Calculated properties

formula; symmetry; theory; reflectance (λ = 450 nm) [%]; reflectance (λ = 550 nm) [%]; reflectance (λ = 633 nm) [%]; reflectance (λ = 650 nm) [%]
Pd-Cu-Sn compound Pd6Cu5Sn; Cmmm; DFT (r2SCAN); 52; 60; 64; 65